| crystal | case | theory | remark | result |
|---|---|---|---|---|
| OH-terminated amorphous SiO2 (4.1 OH nm⁻²) | reaction [C4H7O2]* + Ru(EtCp)2 → EtCp* + [C4H7O2]Ru(EtCp) (Ru(EtCp)2 = bis(ethylcyclopentadienyl)ruthenium) at a full inhibitor layer of butanoic acid (bound by nPrCOOH + OH* → C4H7O2* + H2O; 3.4 per nm²), less one molecule per cell,, cell footprint 1.45 nm², gas pressure set to 10 Pa | transition-state theory on optB88-vdW//r2SCAN+rVV10 | not checked against measurements; from a constrained structure, not a true saddle; one patch of a glass that a learned potential made; the slab has a lower form; with estimated vibrations | log10 of the net rate per site in s⁻¹, ignoring competing reactions (150 °C) -37.2; log10 of the net rate per site in s⁻¹, ignoring competing reactions (250 °C) -30.8; log10 of the net rate per site in s⁻¹, ignoring competing reactions (350 °C) -26.3 |
| OH-terminated amorphous Ta2O5 (4.7 OH nm⁻²) | reaction O-H* + HfCp(NMe2)3 → O-Hf(C5H5)(NMe2)2* + HNMe2 (HfCp(NMe2)3 = (cyclopentadienyl)tris(dimethylamido)hafnium), cell footprint 1.27 nm², gas pressure set to 10 Pa | transition-state theory on r2SCAN+rVV10 | this method missed its lab check on sticking probabilities; an upper limit; no saddle was found; one patch of a glass that a learned potential made; the slab has a lower form | log10 of the net rate per site in s⁻¹, ignoring competing reactions (150 °C) 4.1; log10 of the net rate per site in s⁻¹, ignoring competing reactions (250 °C) 4.1; log10 of the net rate per site in s⁻¹, ignoring competing reactions (350 °C) 4.0; log10 of the net rate per site in s⁻¹, ignoring competing reactions (450 °C) 4.0 |
| clean tungsten (110) surface | reaction [C5H4N]* + Hf(OtBu)4 → OtBu* + [C5H4N]Hf(OtBu)3* (Hf(OtBu)4 = tetrakis(tert-butoxo)hafnium) at a full inhibitor layer of pyridine (bound by pyridine → C5H4N* + ½ H2; 4.7 per nm²), less one molecule per cell,, cell footprint 1.48 nm², gas pressure set to 10 Pa | transition-state theory on r2SCAN+rVV10 | not checked against measurements; from a constrained structure, not a true saddle; the final products' energy is unknown; with estimated vibrations | log10 of the net rate per site in s⁻¹, ignoring competing reactions (150 °C) -35.8; log10 of the net rate per site in s⁻¹, ignoring competing reactions (250 °C) -30.3; log10 of the net rate per site in s⁻¹, ignoring competing reactions (350 °C) -26.6 |
| amorphous Al2O3 with 7.2 OH per nm² | reaction O-H* + Mo(PhEt)2 → O-Mo(PhEt)(PhEt·H)* (Mo(PhEt)2 = bis(ethylbenzene)molybdenum) at a full inhibitor layer of ethanol (bound by EtOH + OH* → C2H5O* + H2O; 5.4 per nm²), 1.11 nm² cell, gas at 10 Pa | transition-state theory on optB88-vdW//r2SCAN+rVV10 | not checked against measurements; a spectator ligand has slipped on or left its metal; crowded by its periodic images; from a constrained structure, not a true saddle; one patch of a glass that a learned potential made; the product can fall back, so it assumes a further step that takes 1 s; the slab has a lower form; with estimated vibrations | log10 of the net rate per site in s⁻¹, ignoring competing reactions (150 °C) -43.8; log10 of the net rate per site in s⁻¹, ignoring competing reactions (250 °C) -38.5; log10 of the net rate per site in s⁻¹, ignoring competing reactions (350 °C) -34.9 |
| clean (001) surface of C54-type TiSi2 | reaction HfI4 → HfI3* + I*, cell footprint 1.57 nm², gas pressure set to 10 Pa | transition-state theory on r2SCAN+rVV10 | this method missed its lab check on sticking probabilities; other bonds change too; the product can fall back, so it assumes a further step that takes 1 s; the saddle may be that of another motion; the slab has a lower form | log10 of the net rate per site in s⁻¹, ignoring competing reactions (150 °C) -2.8; log10 of the net rate per site in s⁻¹, ignoring competing reactions (250 °C) -2.1; log10 of the net rate per site in s⁻¹, ignoring competing reactions (350 °C) -1.7; log10 of the net rate per site in s⁻¹, ignoring competing reactions (450 °C) -1.4 |
| TiN (100), bare | reaction HfCp(OMe)3 → C8H13HfO3* + H* (by C-H scission, with the H going to the surface's N; HfCp(OMe)3 = (cyclopentadienyl)trimethoxohafnium), cell footprint 1.16 nm², gas pressure set to 10 Pa | transition-state theory on optB88-vdW//r2SCAN+rVV10 | r2SCAN+rVV10 missed its lab check on sticking probabilities; crowded by its periodic images; the product can fall back, so it assumes a further step that takes 1 s | log10 of the net rate per site in s⁻¹, ignoring competing reactions (150 °C) -14.5; log10 of the net rate per site in s⁻¹, ignoring competing reactions (250 °C) -11.9; log10 of the net rate per site in s⁻¹, ignoring competing reactions (350 °C) -10.1; log10 of the net rate per site in s⁻¹, ignoring competing reactions (450 °C) -8.9 |
| clean molybdenum (110) surface | reaction Mo(CO)6 → Mo(CO)5* + CO* at a full inhibitor layer of hexafluoroacetylacetone (enol) (bound by Hhfac → C5HO2F6* + ½ H2; 2.6 per nm²), cell footprint 1.54 nm², gas pressure set to 10 Pa | transition-state theory on rev-vdW-DF2//r2SCAN+rVV10 | not checked against measurements; from a constrained structure, not a true saddle; the inhibitors move aside, over an unknown barrier; the top may be a constrained point on the way into the layer; with estimated vibrations | log10 of the net rate per site in s⁻¹, ignoring competing reactions (150 °C) -45.9; log10 of the net rate per site in s⁻¹, ignoring competing reactions (250 °C) -37.5; log10 of the net rate per site in s⁻¹, ignoring competing reactions (350 °C) -31.7 |
| non-crystalline RuO2 skin on Ru(0001) carrying 3.8 OH groups per nm² (native oxide of ruthenium, modelled) | reaction O-H* + Ru(tmm)(CO)3 → O-Ru(CO)3(tmm·H)* (Ru(tmm)(CO)3 = tricarbonyl(trimethylenemethane)ruthenium) at a full inhibitor layer of bis(dimethylamino)dimethylsilane (bound by SiMe2(NMe2)2 + H* → SiC4H12N* + C2H7N; 1.9 per nm²), cell footprint 1.57 nm², gas pressure set to 10 Pa | transition-state theory on optB88-vdW//r2SCAN+rVV10 | not checked against measurements; from a constrained structure, not a true saddle; its electronic state is in doubt; one patch of a glass that a learned potential made; other bonds change too; the product can fall back, so it assumes a further step that takes 1 s; the true top may be higher; with estimated vibrations | log10 of the net rate per site in s⁻¹, ignoring competing reactions (150 °C) -21.9; log10 of the net rate per site in s⁻¹, ignoring competing reactions (250 °C) -20.4; log10 of the net rate per site in s⁻¹, ignoring competing reactions (350 °C) -19.4 |
| amorphous Si3N4 surface with 4.3 NH2 nm⁻² and 4.3 NH nm⁻² | reaction Mo(CO)6 → Mo(CO)5* + CO at a full inhibitor layer of CF3COOH (bound by CF3COOH + NH2* → C2O2F3* + NH3; 3.4 per nm²), cell footprint 1.16 nm², gas pressure set to 10 Pa | transition-state theory on rev-vdW-DF2//r2SCAN+rVV10 | not checked against measurements; from a constrained structure, not a true saddle; its edge-sharing tetrahedra may be unusually reactive; one patch of a glass that a learned potential made; the slab has a lower form; with estimated vibrations | log10 of the net rate per site in s⁻¹, ignoring competing reactions (150 °C) -20.1; log10 of the net rate per site in s⁻¹, ignoring competing reactions (250 °C) -16.3; log10 of the net rate per site in s⁻¹, ignoring competing reactions (350 °C) -13.7 |
| hydroxylated monoclinic ZrO2(-111) facet bearing 4.5 bridging OH groups per square nanometer | reaction Ru(PhEt)(Et-chd) → Ru(PhEt)* + Et-chd (Ru(PhEt)(Et-chd) = (1-ethyl-1,4-cyclohexadiene)(ethylbenzene)ruthenium), cell footprint 1.33 nm², gas pressure set to 10 Pa | transition-state theory on ωB97M-V//r2SCAN+rVV10 | r2SCAN+rVV10 missed its lab check on sticking probabilities; a lower path may exist; a structure isn't fully relaxed; with estimated vibrations | log10 of the net rate per site in s⁻¹, ignoring competing reactions (150 °C) -11.9; log10 of the net rate per site in s⁻¹, ignoring competing reactions (250 °C) -9.8; log10 of the net rate per site in s⁻¹, ignoring competing reactions (350 °C) -8.5; log10 of the net rate per site in s⁻¹, ignoring competing reactions (450 °C) -7.5 |
| clean copper (111) surface | reaction MoO2Cl2 → MoO2Cl* + Cl* at a full inhibitor layer of 3-hexyne (bound by hexyne → C6H9* + ½ H2; 2.7 per nm²), cell footprint 1.48 nm², gas pressure set to 10 Pa | transition-state theory on rev-vdW-DF2//r2SCAN+rVV10 | not checked against measurements; the product can fall back, so it assumes a further step that takes 1 s; with estimated vibrations | log10 of the net rate per site in s⁻¹, ignoring competing reactions (250 °C) -6.1; log10 of the net rate per site in s⁻¹, ignoring competing reactions (400 °C) -7.6; log10 of the net rate per site in s⁻¹, ignoring competing reactions (550 °C) -8.5 |
| Si(100)-(2×1), with one H on each dimer atom | reaction aniline → NHPh* + H* (by N-H scission, opening one of the surface's Si-Si bonds), 1.18 nm² cell, gas at 10 Pa | transition-state theory on rev-vdW-DF2//r2SCAN+rVV10 | this method missed its lab check on sticking probabilities; the product can fall back, so it assumes a further step that takes 1 s; the saddle covers only part of the step | log10 of the net rate per site in s⁻¹, ignoring competing reactions (150 °C) -9.5; log10 of the net rate per site in s⁻¹, ignoring competing reactions (250 °C) -8.1; log10 of the net rate per site in s⁻¹, ignoring competing reactions (350 °C) -8.6; log10 of the net rate per site in s⁻¹, ignoring competing reactions (450 °C) -9.2 |
| OH-terminated amorphous TiO2 (4.1 OH nm⁻²) | reaction O-H* + Ru(EtCp)2 → O-Ru(EtCp)* + EtCpH (Ru(EtCp)2 = bis(ethylcyclopentadienyl)ruthenium) at a full inhibitor layer of 3-hexyne (bound by hexyne + H* → C6H11*; 2.7 per nm²), less one molecule per cell,, cell footprint 1.46 nm², gas pressure set to 10 Pa | transition-state theory on HSE06-D3(BJ)//r2SCAN+rVV10 | not checked against measurements; an unconfirmed saddle; one patch of a glass that a learned potential made; the separated products may be too high; with estimated vibrations | log10 of the net rate per site in s⁻¹, ignoring competing reactions (150 °C) -18.4; log10 of the net rate per site in s⁻¹, ignoring competing reactions (250 °C) -15.2; log10 of the net rate per site in s⁻¹, ignoring competing reactions (350 °C) -13.0 |
| bare Ru(0001) | reaction Ru(cymene)(chd) → C16H21Ru* + H* (by C-H scission; Ru(cymene)(chd) = (1,3-cyclohexadiene)(p-cymene)ruthenium) at a full inhibitor layer of acetylacetone (enol) (bound by Hacac → C5H7O2* + ½ H2; 2.5 per nm²), less one molecule per cell,, 1.57 nm² cell, gas at 10 Pa | transition-state theory on optB88-vdW//r2SCAN+rVV10 | not checked against measurements; a spectator ligand has slipped on or left its metal; assumes that the H is carried off; other bonds change too; the top may be a constrained point on the way into the layer; with estimated vibrations | log10 of the net rate per site in s⁻¹, ignoring competing reactions (150 °C) 0.2; log10 of the net rate per site in s⁻¹, ignoring competing reactions (250 °C) -0.4; log10 of the net rate per site in s⁻¹, ignoring competing reactions (350 °C) -0.7 |
| OH-terminated amorphous HfO2 (6.7 OH nm⁻²) | reaction O-H* + Hf(NMe2)4 → O-Hf(NMe2)3* + HNMe2 (Hf(NMe2)4 = tetrakis(dimethylamido)hafnium), cell footprint 1.19 nm², gas pressure set to 10 Pa | transition-state theory on optB88-vdW//r2SCAN+rVV10 | r2SCAN+rVV10 missed its lab check on sticking probabilities; a lower path may exist; includes a rearrangement of the surface; one patch of a glass that a learned potential made; with estimated vibrations | log10 of the net rate per site in s⁻¹, ignoring competing reactions (150 °C) 4.1; log10 of the net rate per site in s⁻¹, ignoring competing reactions (250 °C) 4.1; log10 of the net rate per site in s⁻¹, ignoring competing reactions (350 °C) 4.0; log10 of the net rate per site in s⁻¹, ignoring competing reactions (450 °C) 4.0 |
| a-WO3 with 4.1 OH/nm² (W native oxide model) | reaction O-H* + RuO4 → O-RuO3(OH)*, cell footprint 1.46 nm², gas pressure set to 10 Pa | transition-state theory on r2SCAN+rVV10 | this method missed its lab check on sticking probabilities; a lower path may exist; one patch of a glass that a learned potential made; the product can fall back, so it assumes a further step that takes 1 s; the product isn't quite the equation's; with estimated vibrations | log10 of the net rate per site in s⁻¹, ignoring competing reactions (150 °C) -15.8; log10 of the net rate per site in s⁻¹, ignoring competing reactions (250 °C) -15.0; log10 of the net rate per site in s⁻¹, ignoring competing reactions (350 °C) -14.5; log10 of the net rate per site in s⁻¹, ignoring competing reactions (450 °C) -14.0 |
| Cu2O(100) with 5.6 bridging OH/nm² (model of native copper oxide) | reaction aniline → NHPh* + H* (by N-H scission), cell footprint 1.43 nm², gas pressure set to 10 Pa | transition-state theory on HSE06-D3(BJ)//r2SCAN+rVV10 | r2SCAN+rVV10 missed its lab check on sticking probabilities; the product can fall back, so it assumes a further step that takes 1 s; with estimated vibrations | log10 of the net rate per site in s⁻¹, ignoring competing reactions (150 °C) -1.8; log10 of the net rate per site in s⁻¹, ignoring competing reactions (250 °C) -4.2; log10 of the net rate per site in s⁻¹, ignoring competing reactions (350 °C) -5.7; log10 of the net rate per site in s⁻¹, ignoring competing reactions (450 °C) -6.9 |